According to AM05, Y2CuGa [P4/mmm, tetragonal] has a density of states within about 0.4 eV of the Fermi level of 0.735 states/eV per atom. According to r2SCAN-L, the neutral point defect Va_Nb in NbCr [Pm-3m, cubic] (32 atoms per supercell) has a density of states within about 0.4 eV of the Fermi level of 1.190 states/eV per atom. At the DFT (PBEsol) level, the point defect Ge_Sb in A15 V3Sb (1 in every 8 substituted) shows a density of states within about 0.4 eV of the Fermi level of 0.944 states/eV per atom. According to r2SCAN meta-GGA, the point defect Nb_Y in AlB2-type YB2 (1 in every 18 substituted) has a density of states within about 0.4 eV of the Fermi level of 0.283 states/eV per atom.